Calculated properties

According to PBEsol ΔSCF on r2SCAN+rVV10 geometries, a surface In atom (bonded to 3 O, and to C of the adsorbate; 0.6 Å below the adsorbate-free surface's top heavy atom) beside reacted AlMe3 (split into C2H6Al (on O and Zn) and CH3 (on In)) on bare amorphous InGaZnO4 (coverage 0.86 per nm²) (remark: its lab check passed, but had no case like this; one small patch, and a learned potential made the glass; other products may be lower) has a XPS chemical shift of In 3d5/2 from the substrate component of -0.20 eV. At the PBEsol ΔSCF on r2SCAN+rVV10 geometries level, an In atom (bonded to 3 C, and to O of the surface) of intact adsorbed InEt3 on α-cristobalite SiO2(101) with 4.9 single silanols per nm² (coverage 0.61 per nm²) (remark: not checked against measurements) shows a core-level In 3d5/2 binding-energy shift (relative to In bonded to 3 C in gaseous InEt3) of -1.07 eV. According to r2SCAN ΔSCF on r2SCAN+rVV10 geometries, a surface In atom (bonded to 3 P, and to O of the adsorbate; 2.3 Å below the adsorbate-free surface's top heavy atom; one of 2 alike) beside reacted O3 (split into 3 × O (on In and P)) on clean (110)-oriented InP surface (adsorbate coverage of 0.68 per nm²) (remark: its lab check passed, but had no case like this; other products may be lower) has a XPS chemical shift of In 3d5/2 from the substrate component of 0.06 eV, a ΔBE_initial(In 3d5/2) vs. substrate peak of -0.13 eV and a final-state component of the In 3d5/2 CLS (referenced to the substrate line) of 0.19 eV. At the PBEsol ΔSCF on r2SCAN+rVV10 geometries level, a surface In atom (bonded to 5 O, and to O of the adsorbate; 1.2 Å below the adsorbate-free surface's top heavy atom; one of 2 alike) beside reacted acetic acid (split into C2H3O2 (on In) and H (on O)) on (111)-oriented bixbyite In2O3 with a bare surface (adsorbate coverage of 0.56 per nm²) (remark: other products may be lower) shows a XPS chemical shift of In 3d5/2 from the substrate component of 0.17 eV.